Simulation summary

formula & case & theory & remark & result \\
\hline
amorphous oxide with a metal composition of In:Ga:Zn = 4:2:3 & O atom (neighbours Ga at 1.87 Å (which has 4 O), In at 2.22 Å (6 O), In at 2.32 Å (6 O)), defect-free, quenched sample 1, 1 eV broadening, energy scale calibrated to ZnO's measured peak & r2SCAN with half a core hole & such values missed their lab check; a learned potential made the glass & rising-edge energy at 0.25 Mb in the O K-edge absorption spectrum 531.26 eV; O K-edge XAS centroid (528–548 eV) 537.99 eV; O K-edge XANES peak energy (peak 1 of 2) 533.1 eV; O K-edge XAS peak position (peak 2 of 2) 536.5 eV \\
amorphous oxide with a metal composition of In:Ga:Zn = 10:1:1 & O atom (neighbours In at 2.13 Å (which has 5 O), In at 2.15 Å (6 O), In at 2.19 Å (5 O), Zn at 2.24 Å (4 O)), defect-free, quenched sample 2, 1 eV broadening, energy scale calibrated to ZnO's measured peak & r2SCAN with a full core hole & such values missed their lab check; a learned potential made the glass & rising-edge energy at 0.25 Mb in the O K-edge absorption spectrum 531.63 eV; O K-edge XAS centroid (528–548 eV) 538.22 eV; O K-edge XANES peak energy (peak 1 of 2) 533.8 eV; O K-edge XAS peak position (peak 2 of 2) 537.4 eV \\
amorphous oxide with a metal composition of In:Ga:Zn = 5:1:6 & O atom (neighbours Zn at 1.94 Å (which has 5 O), In at 2.04 Å (6 O), In at 2.18 Å (4 O); 3.98 Å from the defect) at an O vacancy (charge 0; the missing O was bonded to 2 In, 1 Ga and 1 Zn; nearest metals Ga at 1.6 Å, In at 1.8 Å, Zn at 2.3 Å, In at 2.7 Å and In at 3.5 Å), 1 eV broadening, energy scale calibrated to ZnO's measured peak & r2SCAN with half a core hole & such values missed their lab check; a learned potential made the glass & rising-edge energy at 0.25 Mb in the O K-edge absorption spectrum 530.82 eV; O K-edge XAS centroid (528–548 eV) 538.49 eV; O K-edge XANES peak energy (peak 1 of 4) 534.3 eV; O K-edge XAS peak position (peak 2 of 4) 536.5 eV; photon energy at the 3rd of 4 O K-edge absorption maxima 540.8 eV; energy of the 4th of 4 peaks in the oxygen K-edge X-ray absorption spectrum 543.8 eV \\
amorphous oxide with a metal composition of In:Ga:Zn = 1:3:6 & O atom (neighbours Ga at 1.85 Å (which has 3 O), Zn at 1.99 Å (4 O), In at 2.17 Å (5 O); 2.41 Å from the defect) at an O vacancy (charge 0; the missing O was bonded to 1 In, 2 Ga and 1 Zn; nearest metals Ga at 1.7 Å, Ga at 1.7 Å, Zn at 1.8 Å, In at 2.7 Å and Ga at 3.2 Å), 1 eV broadening, energy scale calibrated to ZnO's measured peak & r2SCAN with a full core hole & such values missed their lab check; a learned potential made the glass & rising-edge energy at 0.25 Mb in the O K-edge absorption spectrum 531.41 eV; O K-edge XAS centroid (528–548 eV) 538.53 eV; O K-edge XANES peak energy (peak 1 of 3) 532.3 eV; O K-edge XAS peak position (peak 2 of 3) 534.7 eV; photon energy at the 3rd of 3 O K-edge absorption maxima 540.9 eV \\
amorphous InGaZnO4 (cooled at 3 K/ps) & mean spectrum of 32 random O atoms, defect-free, 1 eV broadening, energy scale calibrated to ZnO's measured peak & LAK with a full core hole on r2SCAN geometries & such values missed their lab check; a learned potential made the glass & rising-edge energy at 0.25 Mb in the O K-edge absorption spectrum 532.07 eV; O K-edge XAS centroid (528–548 eV) 538.48 eV; position of the only O K-edge absorption peak 534.3 eV \\
amorphous oxide with a metal composition of In:Ga:Zn = 1:2:1 & O atom (of a hydroxyl; neighbours In at 2.21 Å (which has 6 O), In at 2.25 Å (5 O); H at 0.977 Å; 0.98 Å from the defect) at interstitial H (charge +1; as a hydroxyl; nearest metals Ga at 2.4 Å, In at 2.6 Å, In at 2.7 Å, In at 2.9 Å and In at 3.0 Å), 1 eV broadening, energy scale calibrated to ZnO's measured peak & r2SCAN with half a core hole & such values missed their lab check; a learned potential made the glass & rising-edge energy at 0.25 Mb in the O K-edge absorption spectrum 533.16 eV; O K-edge XAS centroid (528–548 eV) 539.74 eV; O K-edge XANES peak energy (peak 1 of 3) 534.7 eV; O K-edge XAS peak position (peak 2 of 3) 536.5 eV; photon energy at the 3rd of 3 O K-edge absorption maxima 539.6 eV \\
amorphous oxide with a metal composition of In:Ga:Zn = 2:1:1 & O atom (neighbours Ga at 1.90 Å (which has 6 O), Zn at 2.02 Å (4 O), In at 2.12 Å (5 O), In at 2.29 Å (6 O)), defect-free, quenched sample 3, 1 eV broadening, energy scale calibrated to ZnO's measured peak & LAK with a full core hole on r2SCAN geometries & such values missed their lab check; a learned potential made the glass & rising-edge energy at 0.25 Mb in the O K-edge absorption spectrum 531.81 eV; O K-edge XAS centroid (528–548 eV) 538.73 eV; O K-edge XANES peak energy (peak 1 of 2) 535.1 eV; O K-edge XAS peak position (peak 2 of 2) 539.5 eV \\
amorphous In-Zn oxide (In:Zn = 1:1) & O atom (neighbours Zn at 2.02 Å (which has 4 O), In at 2.11 Å (6 O), In at 2.14 Å (6 O), In at 2.19 Å (6 O)), defect-free, quenched sample 3, 1 eV broadening, energy scale calibrated to ZnO's measured peak & LAK with a full core hole on r2SCAN geometries & such values missed their lab check; a learned potential made the glass & rising-edge energy at 0.25 Mb in the O K-edge absorption spectrum 531.64 eV; O K-edge XAS centroid (528–548 eV) 538.34 eV; position of the only O K-edge absorption peak 537.8 eV \\
amorphous In-Ga-Zn oxide (In:Ga:Zn = 3:1:1) & O atom (neighbours Ga at 1.86 Å (which has 4 O), In at 2.09 Å (5 O), In at 2.17 Å (6 O), In at 2.60 Å (6 O)), defect-free, quenched sample 3, 1 eV broadening, energy scale calibrated to ZnO's measured peak & r2SCAN with half a core hole & such values missed their lab check; a learned potential made the glass & rising-edge energy at 0.25 Mb in the O K-edge absorption spectrum 531.84 eV; O K-edge XAS centroid (528–548 eV) 538.74 eV; O K-edge XANES peak energy (peak 1 of 4) 534.5 eV; O K-edge XAS peak position (peak 2 of 4) 538.0 eV; photon energy at the 3rd of 4 O K-edge absorption maxima 540.4 eV; energy of the 4th of 4 peaks in the oxygen K-edge X-ray absorption spectrum 543.8 eV \\
amorphous oxide with a metal composition of In:Ga:Zn = 3:1:2 & O atom (neighbours In at 2.08 Å (which has 6 O), In at 2.10 Å (5 O), In at 2.10 Å (5 O)), defect-free, quenched sample 4, 1 eV broadening, energy scale calibrated to ZnO's measured peak & r2SCAN with a full core hole & such values missed their lab check; a learned potential made the glass & rising-edge energy at 0.25 Mb in the O K-edge absorption spectrum 530.94 eV; O K-edge XAS centroid (528–548 eV) 538.31 eV; O K-edge XANES peak energy (peak 1 of 3) 532.4 eV; O K-edge XAS peak position (peak 2 of 3) 535.4 eV; photon energy at the 3rd of 3 O K-edge absorption maxima 539.4 eV \\
amorphous oxide with a metal composition of In:Ga:Zn = 2:1:2 & O atom (of a hydroxyl; neighbours In at 2.08 Å (which has 4 O), In at 2.15 Å (6 O); H at 0.985 Å; 0.98 Å from the defect) at interstitial H (charge +1; as a hydroxyl; nearest metals Ga at 2.4 Å, In at 2.4 Å, In at 2.7 Å, Zn at 2.8 Å and Zn at 3.0 Å), 1 eV broadening, energy scale calibrated to ZnO's measured peak & r2SCAN with half a core hole & such values missed their lab check; a learned potential made the glass & rising-edge energy at 0.25 Mb in the O K-edge absorption spectrum 532.72 eV; O K-edge XAS centroid (528–548 eV) 539.85 eV; O K-edge XANES peak energy (peak 1 of 3) 535.0 eV; O K-edge XAS peak position (peak 2 of 3) 540.7 eV; photon energy at the 3rd of 3 O K-edge absorption maxima 545.8 eV \\
indium gallium oxide (amorphous, 1 In per 1 Ga) & O atom (neighbours Ga at 1.84 Å (which has 4 O), Ga at 2.01 Å (5 O), In at 2.08 Å (6 O); 2.77 Å from the defect) at an O vacancy (charge +2; the missing O was bonded to 2 In and 1 Ga; nearest metals In at 2.1 Å, In at 2.4 Å, Ga at 2.6 Å, Ga at 3.6 Å and In at 3.7 Å), 1 eV broadening, energy scale calibrated to ZnO's measured peak & r2SCAN with a full core hole & such values missed their lab check; a learned potential made the glass; includes a lasting rearrangement of the glass & rising-edge energy at 0.25 Mb in the O K-edge absorption spectrum 531.95 eV; O K-edge XAS centroid (528–548 eV) 538.86 eV; O K-edge XANES peak energy (peak 1 of 4) 534.4 eV; O K-edge XAS peak position (peak 2 of 4) 538.2 eV; photon energy at the 3rd of 4 O K-edge absorption maxima 544.0 eV; energy of the 4th of 4 peaks in the oxygen K-edge X-ray absorption spectrum 546.5 eV \\